Formula, Space group, Case, Functional, Lattice parameter along the a axis [Å], c-axis length [Å], "⟨dNN⟩ (dopant site, 14-fold coordination) [Å]", Relative change in volume per atom [%]
Mg3Y4Ir, P4/mmm, "Lu substituting for Y (14-fold site), 1 in 16", r²SCAN, 3.598, 15.67, 3.470, -0.424